Simulation summary

r2SCAN+rVV10 run on unsupported (0001)-oriented slab of 4 cation layers from the P-3m1 hexagonal polymorph of La2O3, indexed on a 3.9 × 3.9 × 6.1 Å cell, 2×2 supercell, 3 O per face each replaced by 2 F, per 53 Å² cell (remark: not checked against measurements; the film left that phase as it relaxed, and what it became depends on the search; the phase may yet survive in DFT) finished: average nearest-neighbour bond length in cation plane 1 counted inwards from the surface (mean of upper and lower faces) = 2.447 angstrom, average nearest-neighbour bond length in cation plane 2 counted inwards from the surface (mean of upper and lower faces) = 2.428 angstrom
r2SCAN+rVV10 run on a free-standing (101) film of 6 cation layers cut from polar orthorhombic (Pmn21) HfO2, indexed on a 3.4 × 5.1 × 3.8 Å cell, with 2 H2O taken up on each face per 26 Å² cell, faces named by its polarization as cut (remark: not checked against measurements; the film left that phase as it relaxed, and what it became depends on the search) finished: average nearest-neighbour bond length in cation plane 1 starting from the polarisation's positive face = 2.116 angstrom, average nearest-neighbour bond length in cation plane 2 starting from the polarisation's positive face = 2.130 angstrom, average nearest-neighbour bond length in cation plane 3 starting from the polarisation's positive face = 2.129 angstrom, average nearest-neighbour bond length in cation plane 4 starting from the polarisation's positive face = 2.130 angstrom, average nearest-neighbour bond length in cation plane 5 starting from the polarisation's positive face = 2.128 angstrom, average nearest-neighbour bond length in cation plane 6 starting from the polarisation's positive face = 2.121 angstrom